## orthorhombic WNi2 (Immm), V_W×, periodic cell with 27 atoms
r²SCAN+rVV10 results
density of states within about 0.4 eV of the Fermi level: 0.650 states/eV per atom